Computed values

| Crystal | Space group | Theory | Formation energy [eV per atom] |
|---|---|---|---|
| BaPtSn4 | Cmcm | r²SCAN | -0.52 |